First-principles data

formula	case	method	remark	result
amorphous SiO2 with 4.1 Si-CH3 per nm²	C atom (in a molecule with no bond to the surface; bonded to H and 2 N; C-N 1.32 to 1.36 Å) of intact adsorbed 1,2,4-triazole, coverage 0.69 per nm²	r²SCAN ΔSCF on r²SCAN+rVV10 geometries	not checked against measurements; one small patch, and a learned potential made the glass	core-level C 1s binding-energy shift (relative to C bonded to H and 2 N in gaseous triazole, 1.32 and 1.36 Å from its heavy neighbours) -1.63 eV; initial-state part of the C 1s shift (relative to C bonded to H and 2 N in gaseous triazole, 1.32 and 1.36 Å from its heavy neighbours) -0.47 eV; final-state (screening) part of the C 1s shift (relative to C bonded to H and 2 N in gaseous triazole, 1.32 and 1.36 Å from its heavy neighbours) -1.16 eV
clean (0001) surface of ruthenium	C atom (in CH3; bonded to 3 H, and to 3 Ru of the surface) of reacted AlHMe2 (split into CH4Al (on Ru) and CH3 (on Ru)), surface coverage 0.99 nm⁻²	RPBE ΔSCF on r²SCAN+rVV10 geometries	not checked against measurements; other products may be lower	core-level C 1s binding-energy shift (relative to C bonded to 3 H and Al in gaseous AlHMe2, after adding the adsorbate-free surface's work function) -0.62 eV
clean (010)-oriented NiSi surface (Pnma convention, b shorter than a and c)	C atom (in C3NiO3; bonded to O and Ni, and to Ni of the surface) of reacted Ni(CO)4 (split into C3NiO3 (on Ni and Si) and CO (on Ni)), surface coverage 0.89 nm⁻²	PBEsol ΔSCF on r²SCAN+rVV10 geometries	not checked against measurements; the thin slab distorts; the surface is metastable, as it has a lower form; other products may be lower	carbon 1s binding energy plus the work function of the adsorbate-free surface, relative to the 1s binding energy of carbon bonded to oxygen and nickel in Ni(CO)₄ vapor -3.12 eV
hydroxylated m-HfO₂(1̄11) slab with 2.3 singly coordinated and 2.3 bridge-bonded OH groups per nm² of surface	C atom (bonded to O and 2 C) of intact adsorbed acetylacetone (enol), surface coverage 0.76 nm⁻²	PBEsol ΔSCF on r²SCAN+rVV10 geometries	not checked against measurements; at best metastable, as a reacted form is lower; a bond of the surface opens	ΔBE(C 1s) vs. C bound to O and 2 C in Hacac(g), with bonds of 1.25, 1.43 and 1.50 Å to heavy atoms -1.63 eV
nitrided SiO2 on the polar faces of 4H-SiC	C atom (bonded to 4 Si at 1.88 to 1.93 Å; 0.7 Å into the 4H-SiC from the interface at the C face (000-1) of 4H-SiC) in a stack	PBEsol ΔSCF on HSE06 geometries	atoms' shifts narrowly missed their lab check; one small model of the interface	C 1s core-electron binding energy shift (ΔCEBE), with the 4H-SiC interior average set to zero 0.65 eV; initial-state contribution to the C 1s core-level shift relative to the mean line inside the 4H-SiC 0.49 eV; C 1s binding-energy shift due to final-state effects (reference: average line inside the 4H-SiC) 0.16 eV
bare Mo(110)	C atom (bonded to 3 F and C; C-F 1.34 to 1.36 Å, C-C 1.51 Å) of intact adsorbed hexafluoroacetylacetone (enol), coverage 0.89 per nm²	r²SCAN ΔSCF on r²SCAN+rVV10 geometries	not checked against measurements	core-level C 1s binding-energy shift (relative to C bonded to 3 F and C in gaseous Hhfac, 1.32, 1.34, 1.35 and 1.54 Å from its heavy neighbours, after adding the adsorbate-free surface's work function) -2.55 eV; initial-state part of the C 1s shift (relative to C bonded to 3 F and C in gaseous Hhfac, 1.32, 1.34, 1.35 and 1.54 Å from its heavy neighbours, after adding the adsorbate-free surface's work function) -0.28 eV; final-state (screening) part of the C 1s shift (relative to C bonded to 3 F and C in gaseous Hhfac, 1.32, 1.34, 1.35 and 1.54 Å from its heavy neighbours, after adding the adsorbate-free surface's work function) -2.27 eV
am-Al₂O₃ with a surface OH concentration of 7.2 per nm²	C atom (bonded to 3 H and Si; one of 3 alike) of intact adsorbed SiMe3F, surface coverage 0.90 nm⁻²	PBEsol ΔSCF on r²SCAN+rVV10 geometries	not checked against measurements; one small patch, and a learned potential made the glass; the surface is metastable, as it has a lower form	core-level C 1s binding-energy shift (relative to C bonded to 3 H and Si in gaseous SiMe3F) -0.27 eV